DFT results

Within r2SCAN, Bf-TiB is found to have a degree of elongation of the equilibrium particle shape of 1.03, a particle flatness (Wulff model) of 1.3, a largest {hkl} Wulff area fraction of 48.8 %, an area-weighted mean surface energy from the Wulff construction of 2.65 J/m^2, a formation energy of a 5 nm nanoparticle of -0.652 eV per atom and a Wulff crystal sphericity of 0.89.

Within r2SCAN, Nb8LiO10 (space group I41/amd) is found to have a degree of elongation of the equilibrium particle shape of 1, a particle flatness (Wulff model) of 1.406, a largest {hkl} Wulff area fraction of 38 %, an area-weighted mean surface energy from the Wulff construction of 1.14 J/m^2, a formation energy of a 5 nm nanoparticle of -2.179 eV per atom and a Wulff crystal sphericity of 0.89.

LaBO3 (space group Pnma) was studied in r²SCAN+rVV10, where its degree of elongation of the equilibrium particle shape equals 1.03, its particle flatness (Wulff model) equals 1.24, its largest {hkl} Wulff area fraction equals 30 %, its area-weighted mean surface energy from the Wulff construction equals 1.081 J/m^2, its formation energy of a 5 nm nanoparticle equals -3.282 eV per atom and its Wulff crystal sphericity equals 0.92.

Within r2SCAN, TaHf3C4 (space group R-3m) is found to have a degree of elongation of the equilibrium particle shape of 1, a particle flatness (Wulff model) of 1, a largest {hkl} Wulff area fraction of 100 %, an area-weighted mean surface energy from the Wulff construction of 1.761 J/m^2, a formation energy of a 5 nm nanoparticle of -0.813 eV per atom and a Wulff crystal sphericity of 0.81.